Calculated properties

ZrTaPtZn in #99 / DFT-PBE / volume per atom: 18 Å3/atom
ZrNb2CN2 in #156 / DFT (LDA) / volume per atom: 11 Å3/atom